Computed values

Formula & Symmetry & System & Theory & Remark & Result \\
\hline
KAu4Sn2 & I-4c2 & r2SCAN structure & DFT-r2SCAN & - & product ρλ of resistivity and mean free path (constant mean free path, along a) 22.9 ×10⁻¹⁶ Ω m²; product ρλ of resistivity and mean free path (constant mean free path, along c) 13.2 ×10⁻¹⁶ Ω m²; product ρλ of resistivity and mean free path (constant mean free path, from the conductivity's mean over directions) 18.4 ×10⁻¹⁶ Ω m² \\
dissociative electron attachment to gas-phase COBr yielding O⁻ and CBr & - & - & CCSD(T)//ωB97X-D3(BJ) & not checked against measurements & thermochemical threshold energy at 0 K 6.12 eV \\
HfO$_{2}$ with the monoclinic P21/c structure and dual cation substitution by Al (12.5%) and Ta (12.5%) & - & stress-free, Hf$_{24}$Al$_{4}$Ta$_{4}$O$_{64}$ SQS supercell, one configuration & DFT (LDA) & not checked against measurements & shortest edge of the pseudocubic cell 4.992 Å; middle edge of the pseudocubic cell 5.040 Å; longest edge of the pseudocubic cell 5.208 Å \\
decomposition of surface-bound N$_{2}$O to surface-bound N$_{2}$ and oxygen adatom on Ir(111) & - & - & rev-vdW-DF2 & this method missed its lab check & activation barrier from the adsorbed reactant 0.03 eV; energy of the transition state relative to the gas-phase reactant -0.53 eV \\
decomposition of surface-bound CH$_{3}$C(C)CH$_{3}$ to surface-bound CH$_{3}$C(C)CH$_{2}$ and hydrogen adatom on Ru(0001) & - & - & rev-vdW-DF2 & - & C-H distance in the transition state (breaking bond) 1.57 Å; magnitude of the transition state's imaginary frequency (rigid slab) 972 cm-1; net Bader charge on the adsorbate in the transition state -0.63 e; zero-point correction to the forward barrier -0.16 eV \\
one Pt atom on free-standing monolayer 1H-WSe2 with a vacancy of one W and three of its Se neighbours (cut from the upper face) & - & - & rev-vdW-DF2 on r2SCAN+rVV10 geometries & the same calculation in r2SCAN+rVV10 missed its lab check & binding energy (at its deepest site, against the free atom, positive if bound) 6.63 eV; energy relative to an adatom on the pristine sheet (at its deepest site) -3.96 eV \\
CH$_{3}$C adspecies on the Al termination of Al$_{3}$Ta(110) & - & - & rev-vdW-DF2 & - & net Bader charge on the adsorbate -1.77 e; work function change on adsorption (one adsorbate per 1.4 nm²) 0.03 eV; highest harmonic wavenumber of the adsorbate 2938 cm-1 \\
amorphous 2:1:1 indium-gallium-zinc oxide & - & O atom (bonded to 4 In at 2.17 to 2.26 Å), quenched sample no. 3, free of defects & DFT-r2SCAN & such values missed their lab check; a learned potential made the glass & quadrupole coupling C_Q of ¹⁷O 2.61 MHz; field-gradient asymmetry η 0.69 \\
gaseous Si(OH) & - & name: hydroxosilicon & binary-encounter-Bethe (BEB) theory on Hartree-Fock orbitals with an ωB97M-V threshold & not checked against measurements & electron-impact ionization rate coefficient (Maxwellian electrons, kT = 2 eV) 8.5e-16 m³/s; electron-impact ionization rate coefficient (Maxwellian electrons, kT = 3 eV) 3.8e-15 m³/s; electron-impact ionization rate coefficient (Maxwellian electrons, kT = 5 eV) 1.5e-14 m³/s; electron-impact ionization rate coefficient (Maxwellian electrons, kT = 10 eV) 5.4e-14 m³/s \\
gaseous Ga(AsH3)⁻ & - & triplet, anion of: (arsine)gallium & ωB97M-V//ωB97X-D3(BJ) & the singlet is spin-contaminated, so the true gap is probably about twice this & electronic energy of the singlet relative to the triplet 0.13 eV \\
GaN(10-10) (initially clean) + 1.0 HF(ads) per nm² & - & surface area of 0.99 nm² per cell & r2SCAN+rVV10 & - & number of broken back bonds in the cell 0.0 \\
gas-phase dissociation PH2(OtBu) → PH(OtBu) + H & - & - & r2SCAN-D4//ωB97X-D3(BJ) & not checked against measurements & bond dissociation energy at 0 K 3.08 eV \\